Calculated properties

Q: What does PBEsol ΔSCF on HSE06 geometries give for an O atom (bonded to 1 Al at 1.75 Å and 2 Hf at 2.01 to 2.56 Å; 3.1 Å from the defect's centre; 1.3 Å into the amorphous Al2O3 from the interface) at an O vacancy (charge 0; 0.5 Å into the amorphous Al2O3 from the interface) in a stack of a-HfO2 on a-Al2O3 (remark: atoms' shifts narrowly missed their lab check; one small model of the interface)?
A: The EB(O 1s, with defect) − EB(O 1s, same atom without defect) is -0.22 eV, the O 1s core-level shift in the initial-state approximation, with respect to the same atom in the absence of the defect is -0.16 eV and the contribution of final-state screening to the oxygen 1s XPS shift compared with the same atom without the defect is -0.06 eV.

Task: estimate the PBEsol ΔSCF on r2SCAN geometries result for interstitial H in bixbyite In2O3 (charge +1, atom: O with 1 H at 0.99 Å, 4 In at 2.24 to 2.68 Å and 1 O at 2.60 Å, 1.0 Å from the defect) (remark: such values missed their lab check; r2SCAN's shift here is over 25% off that measured for like bonds).
Answer: O 1s core-level shift relative to the perfect crystal 2.02 eV

Task: estimate the HSE06 ΔSCF on r2SCAN geometries result for an O atom (neighbours Zn at 2.00 Å (which has 4 O), In at 2.10 Å (5 O), In at 2.11 Å (6 O), Zn at 2.13 Å (4 O); 2.59 Å from the defect) at an O vacancy (charge 0; the missing O was bonded to 2 In and 2 Zn; nearest metals In at 1.4 Å, Zn at 2.2 Å, Zn at 2.6 Å, Zn at 2.6 Å and In at 2.7 Å) in a-InGaZnO (In:Ga:Zn = 5:1:6) (remark: not checked against measurements; a learned potential made the glass).
Answer: O 1s chemical shift in binding energy, referenced to the average of all O sites in the defect-free film 0.30 eV

Task: estimate the HSE06 ΔSCF on r2SCAN geometries result for an O atom (neighbours Ga at 1.82 Å (which has 4 O), In at 2.13 Å (5 O), In at 2.17 Å (6 O); 2.49 Å from the defect) at interstitial H (charge -1; as H on metal; nearest metals Ga at 1.7 Å, In at 1.9 Å, Zn at 2.2 Å, Ga at 3.0 Å and In at 3.4 Å) in a-InGaZnO (In:Ga:Zn = 3:1:2) (remark: not checked against measurements; a learned potential made the glass; the structure isn't a minimum in HSE06; usually not the lowest form at this charge; without the cell's charged background, about 0.2 eV higher per unit of positive charge).
Answer: O 1s chemical shift in binding energy, referenced to the average of all O sites in the defect-free film -0.55 eV

Q: What does HSE06 ΔSCF on r2SCAN geometries give for an O atom (neighbours Ga at 1.84 Å (which has 4 O), Ga at 1.86 Å (4 O), Zn at 1.91 Å (4 O)) in amorphous Ga-Zn mixed oxide with a molar Ga-to-Zn ratio of 2:1 (defect-free, quenched sample 1) (remark: not checked against measurements; a learned potential made the glass)?
A: The O 1s chemical shift in binding energy, referenced to the average of all O sites in the defect-free film is 0.31 eV.

Q: What does r2SCAN ΔSCF give for an O atom (neighbours Zn at 2.03 Å (which has 5 O), In at 2.04 Å (4 O), In at 2.13 Å (5 O); 2.52 Å from the defect) at an O vacancy (charge +2; the missing O was bonded to 3 In; nearest metals In at 2.2 Å, In at 2.3 Å, In at 2.6 Å, Ga at 3.3 Å and Zn at 3.7 Å) in low-density amorphous structure of InGaZnO4 at 4.75 grams per cubic centimetre (remark: not checked against measurements; a learned potential made the glass; includes a lasting rearrangement of the glass; without the cell's charged background, about 0.2 eV higher per unit of positive charge)?
A: The O 1s chemical shift in binding energy, referenced to the average of all O sites in the defect-free film is 0.25 eV.

Task: estimate the HSE06 ΔSCF on r2SCAN geometries result for a pair made of F incorporated on the O sublattice and interstitial H in ordered Hf0.5Zr0.5O2 [No. 7] (polar orthorhombic phase, Hf and Zr in alternate (001) planes, charge 0, on the O site with 2 Zr at 2.04 to 2.16 Å and 1 Hf at 2.13 Å, atom: O with 2 Zr at 2.14 to 2.15 Å and 2 Hf at 2.16 to 2.27 Å, 4.3 Å from the defect) (remark: such values missed their lab check).
Answer: O 1s core-level shift relative to the same site in the perfect crystal 0.24 eV and O 1s core-level binding energy shift relative to the average over O sites in the perfect crystal 0.48 eV

Task: estimate the r2SCAN ΔSCF result for an O atom (of a hydroxyl; neighbours In at 2.27 Å (which has 6 O), In at 2.31 Å (5 O), In at 2.41 Å (5 O); H at 0.979 Å; 0.98 Å from the defect) at interstitial H (charge -1; as a hydroxyl; nearest metals In at 2.6 Å, In at 2.7 Å, In at 2.7 Å, Zn at 2.9 Å and Zn at 3.1 Å) in amorphous In-Zn oxide (In:Zn = 1:1) (remark: a learned potential made the glass; metals trap two of the electrons, and in HSE06 such forms are almost never as stable as charge +1; includes a lasting rearrangement of the glass; without the cell's charged background, about 0.2 eV higher per unit of positive charge).
Answer: O 1s chemical shift in binding energy, referenced to the average of all O sites in the defect-free film 1.62 eV

Q: What does PBEsol ΔSCF on HSE06 geometries give for an O atom (bonded to 2 Zn at 1.85 to 1.89 Å and 1 In at 2.01 Å; 2.8 Å from the defect's centre; 0.2 Å into the amorphous InGaZnO4 from the interface) at an O vacancy with added F (charge +1; 2.6 Å into the amorphous InGaZnO4 from the interface) in a stack of a-HfO2 on a-InGaZnO4 (remark: atoms' shifts narrowly missed their lab check; one small model of the interface; includes a wider rearrangement of the stack)?
A: The O 1s XPS peak shift toward higher binding energy from the average position inside the amorphous InGaZnO4 before the defect is introduced is -0.30 eV, the O 1s initial-state shift with respect to the average binding energy in the interior of the amorphous InGaZnO4 without the defect is -0.38 eV and the O 1s final-state shift, referenced to the mean peak position in the interior of the pristine amorphous InGaZnO4 is 0.08 eV.

Task: estimate the HSE06 ΔSCF on r2SCAN geometries result for an O atom (neighbours In at 2.00 Å (which has 6 O), In at 2.09 Å (5 O), In at 2.10 Å (6 O); 3.38 Å from the defect) at an O vacancy holding one H (charge +1; as H on metal; the missing O was bonded to 2 In and 2 Zn; nearest metals In at 1.9 Å, Zn at 1.9 Å, In at 2.4 Å, Zn at 2.4 Å and Zn at 3.7 Å) in a-InGaZnO (In:Ga:Zn = 2:1:3) (remark: not checked against measurements; a learned potential made the glass; without the cell's charged background, about 0.2 eV higher per unit of positive charge).
Answer: O 1s chemical shift in binding energy, referenced to the average of all O sites in the defect-free film -0.54 eV

Q: What does HSE06 ΔSCF on r2SCAN geometries give for an O atom (neighbours In at 2.07 Å (which has 5 O), In at 2.12 Å (6 O), In at 2.23 Å (5 O), In at 2.28 Å (5 O); 2.43 Å from the defect) at an O vacancy (charge +2; the missing O was bonded to 3 In; nearest metals In at 2.1 Å, In at 2.4 Å, In at 2.5 Å, Ga at 3.1 Å and Zn at 3.5 Å) in amorphous In-Ga-Zn oxide (In:Ga:Zn = 5:1:3) (remark: not checked against measurements; a learned potential made the glass; without the cell's charged background, about 0.2 eV higher per unit of positive charge)?
A: The O 1s chemical shift in binding energy, referenced to the average of all O sites in the defect-free film is 0.33 eV.

Q: What does PBEsol ΔSCF on r2SCAN geometries give for a pair made of N incorporated on the O sublattice and a vacancy on the O sublattice in cuprite (Cu2O) (charge -1, atom: O with 4 Cu at 1.84 to 1.95 Å, 3.4 Å from the defect) (remark: such values missed their lab check; less sure, as charge may have moved towards the hole)?
A: The O 1s core-level shift relative to the perfect crystal is -0.78 eV.

Task: estimate the r2SCAN ΔSCF result for the O atom (of those within 4 Å) whose 1s level changes most at an O vacancy holding one H (charge +1) in amorphous In-Ga mixed oxide with a molar In-to-Ga ratio of 1:2 (remark: not checked against measurements; a learned potential made the glass; without the cell's charged background, about 0.2 eV higher per unit of positive charge; some sites include a lasting rearrangement of the glass).
Answer: average O 1s binding energy shift of 6 sites with respect to the O average in the defect-free film 0.33 eV, O 1s binding energy minus its mean over O atoms in the defect-free film, lowest of 6 sites -0.09 eV and O 1s chemical shift with respect to the average O 1s binding energy in the defect-free film, highest of 6 sites 0.83 eV

Q: What does PBEsol ΔSCF on r2SCAN+rVV10 geometries give for a surface O atom (bonded to 4 La; 0.7 Å below the adsorbate-free surface's top heavy atom) beside reacted MeOH (split into CH3O (on La) and H (on La and O)) on adsorbate-free hexagonal La2O3(0001) (coverage 0.83 per nm²) (remark: its lab check passed, but had no case like this; the substrate's O line converged slowly; other products may be lower; a little less sure, as it converged slowly)?
A: The oxygen 1s core-electron binding energy shift (ΔCEBE) from the same level in the substrate is -0.04 eV.

Q: What does PBEsol ΔSCF on HSE06 geometries give for an O atom (bonded to 1 Ga at 1.90 Å and 2 Hf at 2.01 to 2.05 Å; 0.7 Å into the amorphous HfO2 from the interface) in a stack of amorphous HfO2 on amorphous InGa3Zn2O8 (remark: atoms' shifts narrowly missed their lab check; one small model of the interface; includes this model's interface dipole)?
A: The oxygen 1s binding energy minus its average over the interior of the amorphous InGa3Zn2O8 layer is 0.10 eV, the O 1s XPS shift (initial-state part, referenced to the average peak position inside the amorphous InGa3Zn2O8 film) is -0.14 eV and the final-state contribution to the O 1s core-level shift relative to the mean line inside the amorphous InGa3Zn2O8 is 0.24 eV.

Task: estimate the HSE06 ΔSCF result for an O atom (bonded to 1 Zn at 1.95 Å and 2 In at 2.02 to 2.08 Å; 1.0 Å into the amorphous In3GaZn2O8 from the interface) in a stack of a-Al2O3 on a-In3GaZn2O8 (remark: atoms' shifts narrowly missed their lab check; one small model of the interface).
Answer: oxygen 1s binding energy minus its average over the interior of the amorphous In3GaZn2O8 layer -0.39 eV

Q: What does PBEsol ΔSCF on HSE06 geometries give for an O atom (bonded to 3 Al at 1.78 to 1.97 Å; 2.4 Å from the defect's centre; 1.6 Å into the amorphous Al2O3 from the interface) at an O vacancy (charge 0; 0.3 Å into the amorphous Al2O3 from the interface) in a stack of a-ZrO2 on a-Al2O3 (remark: atoms' shifts narrowly missed their lab check; one small model of the interface)?
A: The EB(O 1s, with defect) − EB(O 1s, same atom without defect) is 0.10 eV, the O 1s core-level shift in the initial-state approximation, with respect to the same atom in the absence of the defect is 0.46 eV and the contribution of final-state screening to the oxygen 1s XPS shift compared with the same atom without the defect is -0.36 eV.

Task: estimate the r2SCAN ΔSCF on r2SCAN+rVV10 geometries result for an O atom (in CH4AlO; bonded to H and Al; accepting an H bond from O) of the adsorbed product of the step O-AlMe2* + H2O → O-AlMe(OH)* + CH4 (earlier: AlMe3 monomer binds at O-H and loses Me as CH4) on (0001)-oriented α-Al2O3 with its surface hydroxylated to 15.3 bridging OH per nm² (coverage 0.73 per nm²) (remark: not checked against measurements; the product may have lower forms).
Answer: O 1s binding energy shift relative to O bonded to 2 H in gas-phase H2O -4.64 eV, initial-state O 1s chemical shift referenced to O bonded to 2 H atoms in the free H2O molecule -2.36 eV and O 1s final-state shift (screening part only) vs. O bonded to 2 H in H2O(g) -2.28 eV

Task: estimate the PBEsol ΔSCF on HSE06 geometries result for an O atom (bonded to 2 Hf at 2.05 to 2.09 Å and 2 La at 2.47 to 3.07 Å; 0.4 Å into the amorphous HfO2 from the interface) in a stack of amorphous La2O3 on amorphous HfO2 (remark: atoms' shifts narrowly missed their lab check; one small model of the interface; includes this model's interface dipole).
Answer: oxygen 1s binding energy minus its average over the interior of the amorphous La2O3 layer 0.93 eV, O 1s XPS shift (initial-state part, referenced to the average peak position inside the amorphous La2O3 film) 0.68 eV and final-state contribution to the O 1s core-level shift relative to the mean line inside the amorphous La2O3 0.25 eV

Task: estimate the LAK ΔSCF on r2SCAN geometries result for an O atom (neighbours Ga at 1.83 Å (which has 4 O), Ga at 1.89 Å (4 O), Ga at 1.92 Å (4 O); 2.22 Å from the defect) at an O vacancy (charge +2; the missing O was bonded to 3 Ga; nearest metals Ga at 2.0 Å, Ga at 2.1 Å, Ga at 2.2 Å, Ga at 2.9 Å and Ga at 3.5 Å) in a-InGaZnO (In:Ga:Zn = 1:4:1) (remark: not checked against measurements; a learned potential made the glass; includes a lasting rearrangement of the glass; without the cell's charged background, about 0.2 eV higher per unit of positive charge).
Answer: O 1s chemical shift in binding energy, referenced to the average of all O sites in the defect-free film 0.87 eV

Q: What does r2SCAN ΔSCF give for Pd on Hf's site in monoclinic HfO2 [P21/c] (charge -2, atom: O with 3 Hf at 2.03 to 2.15 Å, 3.1 Å from the defect) (remark: such values missed their lab check)?
A: The O 1s core-level shift relative to the same site in the perfect crystal is -1.21 eV, the O 1s core-level binding energy shift relative to the average over O sites in the perfect crystal is -0.96 eV, the initial-state contribution to the O 1s core-level shift relative to the same site in the perfect crystal is -1.15 eV and the final-state relaxation contribution to the O 1s BE shift from the perfect-lattice value at the same site is -0.06 eV.

Q: What does r2SCAN ΔSCF on HSE06 geometries give for an O atom (bonded to 2 Si at 1.63 to 1.65 Å with an angle of 121°; 3.4 Å from the defect's centre; 1.8 Å into the Si from the interface) at a Si dangling bond (backed by three Si, a model of the Pb1 centre) (charge 0; spin moment 1 μB; 1.1 Å into the Si from the interface) in a stack of (001)Si/Si4O5N2 structure (remark: atoms' shifts narrowly missed their lab check; one small model of the interface; the mean of any spin-split line)?
A: The EB(O 1s, with defect) − EB(O 1s, same atom without defect) is -0.06 eV.

Q: What does r2SCAN ΔSCF on HSE06 geometries give for an O atom (bonded to 3 Hf at 2.02 to 2.11 Å; 2.3 Å from the defect's centre; 1.2 Å into the amorphous HfO2 from the interface) at interstitial H (charge -1; 3.0 Å into the amorphous HfO2 from the interface) in a stack of a-HfO2 on a-SiO2 (remark: atoms' shifts narrowly missed their lab check; one small model of the interface)?
A: The EB(O 1s, with defect) − EB(O 1s, same atom without defect) is -0.60 eV.

Task: estimate the PBEsol ΔSCF on r2SCAN+rVV10 geometries result for an O atom (bonded to H and C, and to Mo of the surface) of intact adsorbed CF3COOH on bare Mo(110) (coverage 0.89 per nm²) (remark: not checked against measurements).
Answer: O 1s BE shift (adsorbate-free surface WF added, ref. O bound to H and C in CF3COOH gas) -3.19 eV